Relaxed structures from a DFT study of the reaction W(CO)6 → W(CO)5* + CO (neutral ligand's displacement) on hydroxylated monoclinic HfO2(-111), with 2.3 terminal OH and 2.3 bridging OH per nm²

They can include metastable forms and reference structures, such as a clean host or a free molecule. Learned potentials proposed many of the starting structures, and made any amorphous part.

A slab (C5H12Hf36O83W), relaxed in r2SCAN+rVV10 with the first 45 atoms held:
137
Lattice="11.8704 0 0 -4.9449 11.0328 0 0 0 30" pbc="T T F"
H 5.751 0.775 6.004
H 0.148 4.439 6
H 6.411 8.122 6.001
O 6.536 0.742 6.556
O 0.933 4.409 6.553
O 7.196 8.091 6.554
H 7.313 2.317 6.789
H 1.708 5.995 6.787
H -3.897 9.674 6.787
O 7.827 3.063 7.194
O 2.221 6.74 7.193
O -3.384 10.418 7.194
O 10.59 0.437 7.717
O 4.985 4.115 7.717
O -0.62 7.793 7.717
O 4.18 0.523 7.891
O -1.425 4.201 7.891
O 4.84 7.878 7.891
O 1.743 1.992 8.309
Hf 9.5 2.307 8.263
O 8.008 5.67 8.308
Hf 3.895 5.984 8.263
O 2.403 9.348 8.307
Hf -1.71 9.662 8.263
Hf 6.26 0.164 8.485
O 8.253 0.694 8.528
Hf 3.756 2.563 8.468
Hf 0.655 3.841 8.484
O 2.648 4.372 8.528
Hf -1.849 6.241 8.467
Hf 6.92 7.519 8.484
O -2.957 8.05 8.527
Hf 4.416 9.918 8.467
Hf 0.508 0.409 8.787
Hf 6.774 4.087 8.787
Hf 1.168 7.764 8.787
O 5.817 2.115 9.188
O 0.213 5.793 9.187
O 6.478 9.47 9.187
O -0.555 2.245 9.378
O 5.71 5.923 9.378
O 0.105 9.6 9.378
O 8.502 3.201 9.729
O 2.897 6.879 9.728
O -2.708 10.556 9.728
O 3.699 2.774 10.439
O -1.904 6.439 10.431
O 4.356 10.118 10.432
O 6.611 0.15 10.79
O 1.014 3.827 10.795
O 7.272 7.501 10.784
O 0.205 0.306 10.941
O 6.471 3.978 10.941
O 0.864 7.651 10.936
Hf 5.484 1.986 11.308
Hf -0.106 5.65 11.294
Hf 6.149 9.332 11.291
Hf 5.996 5.954 11.549
Hf 0.392 9.633 11.544
O 4.223 0.415 11.613
Hf -0.267 2.286 11.569
O -1.381 4.091 11.607
O 4.884 7.765 11.618
O 9.628 1.677 11.683
Hf 8.52 3.487 11.747
O 4.025 5.36 11.69
O -1.588 9.04 11.668
Hf -2.701 10.86 11.748
Hf 2.903 7.17 11.75
Hf 8.358 0.114 11.981
Hf 2.765 3.793 12.008
Hf -2.843 7.479 11.966
O 8.04 5.465 12.345
O 1.764 1.802 12.365
O 2.425 9.142 12.35
O 7.244 1.953 12.506
O 1.634 5.628 12.515
O -3.98 9.31 12.493
O -1.046 6.686 12.835
O 5.204 10.349 12.842
O 4.546 2.994 12.869
O -0.285 2.568 13.603
O 6.009 6.232 13.591
O 0.372 9.884 13.574
O 8.826 3.537 13.937
O 3.205 7.206 13.922
O -2.411 10.867 13.897
O -3.184 7.351 14.05
O 2.44 3.665 14.113
O 3.065 10.998 14.07
Hf 1.452 1.678 14.511
Hf 7.763 5.352 14.464
Hf 2.125 9.044 14.511
O 6.26 8.722 14.749
O 5.596 1.394 14.753
Hf 7.598 1.919 14.782
O -0.008 5.071 14.785
Hf 1.982 5.601 14.83
Hf -1.1 6.914 14.792
Hf -3.62 9.286 14.759
Hf 5.149 10.558 14.803
Hf 4.485 3.195 14.867
O 0.239 0.081 14.988
O 6.521 3.785 14.955
Hf 4.977 7.147 15.024
O 0.912 7.452 15.008
Hf -0.608 10.826 15.036
Hf -1.267 3.474 15.12
O 9.67 1.521 15.332
O 4.08 5.279 15.419
O -1.561 8.931 15.404
O 3.241 1.619 15.545
O -2.337 5.412 15.521
O 3.919 9.014 15.575
O 0.436 2.691 16.113
O 1.074 10.072 16.093
O 6.752 6.409 16.194
H 7.256 7.268 16.424
H 0.952 3.425 16.536
H 1.59 10.819 16.498
O 7.336 1.334 16.712
O 1.73 4.996 16.75
O 7.952 8.657 16.695
H 8.133 1.276 17.245
H -3.118 8.638 17.227
O 4.883 3.152 17.308
H 2.51 4.956 17.309
O 9.458 3.474 17.421
C 5.664 3.941 17.658
C 8.526 4.134 17.677
W 7.005 5.304 18.222
C 8.459 6.642 18.8
C 5.518 6.569 18.917
O -2.56 7.314 19.166
O 4.704 7.248 19.343
C 7.101 4.465 20.005
O 7.148 3.975 21.045
